DFT results

Q: What does LDA give for MgZnSe2 (space group P3m1)?
A: The average electron effective mass is 0.12 m_e.

Task: estimate the PBE result for Ti2N2O (space group Cmc21) (remark: doubtful: the k-points may have missed a band edge, or a crossing of bands).
Answer: average electron effective mass 0.94 m_e

Q: What does r²SCAN give for spinel In2CdO4 (space group Fd-3m)?
A: The average electron effective mass is 0.20 m_e.

Task: estimate the SCAN result for HfGe2SiO8 (space group C2/m).
Answer: average electron effective mass 0.36 m_e

Task: estimate the LDA result for Na3LiZn2S4 (space group Imm2) (at 5 GPa).
Answer: average electron effective mass 0.24 m_e

Q: What does PBE give for TaBiPb2O6 (space group R-3) (+1% [11-20] uniaxial strain)?
A: The average electron effective mass is 0.65 m_e.

Task: estimate the GLLB-SC result for Ga3PAs2 (space group P3m1) (at 6 GPa).
Answer: average electron effective mass 0.19 m_e

Task: estimate the LDA result for In3ScO6 (space group R3) (+1% [11-20] uniaxial strain).
Answer: average electron effective mass 0.28 m_e

Q: What does PBE give for Pb3SSe2 (space group P-3m1) (remark: doubtful)?
A: The average electron effective mass is 0.13 m_e.

Q: What does r²SCAN give for AuCs (space group Pm-3m) (-2.25% strain along the [111] axis, no transverse cell relaxation)?
A: The average electron effective mass is 0.21 m_e.

Q: What does PBEsol give for BiLiO3 (space group R-3c)?
A: The average electron effective mass is 0.52 m_e.

Task: estimate the LAK result for SnSiO4 (space group P-421m) (lattice parameters set to SnGeO4 values).
Answer: average electron effective mass 0.25 m_e